First-principles data

Co2NiAl5 (R-3m), under 1.5 GPa
functional: DFT-PBEsol
atomic volume: 13 A^3/atom